Computed values

Task: estimate the HSE12 result for Bi2Sn2Ca in P63/mmc, no. 194.
Answer: computed band gap Eg 0.0 eV

Q: What does vdW-DF give for HgCd4S5 in R-3m, no. 166 (remark: doubtful: it includes the strain energy of another functional's geometry)?
A: The E_form is -0.6 eV per atom.

Q: What does HSE06 hybrid DFT give for UGeSe in I4/mmm, no. 139?
A: The E_form is -1.3 eV per atom.

Task: estimate the CHGNet 0.3.0+D3(BJ) (machine-learned potential) result for C4Cl3CoO4Si in R3 (+1.5% uniaxial strain along [11-20]).
Answer: atomic volume 19 Å^3/atom